DFT results

Formula & Symmetry & System & Functional & Result \\
\hline
Co$_{2}$Ti$_{2}$Y & I4/mmm & (100) slab, thickness t = 4.1 Å & HISS & density of states within about 0.2 eV of the Fermi level 0.424 states/eV per atom \\
S$_{5}$SeSn$_{2}$V & Cm & nanosheet, thickness 1 layer & rVV10 & largest spin moment on one atom 0.944 μB \\
Cd$_{2}$S$_{2}$SeTe$_{3}$Zn$_{4}$ & C2 & - & DFT (PBEsol) & volume 23.1 Å³ per atom \\
Cu$_{3}$Ir$_{4}$O$_{12}$ & Im-3 & neutral vacancy on the Cu sublattice, 38-atom simulation cell, with respect to the elemental phases & r2SCAN meta-GGA & defect formation energy 2.01 eV \\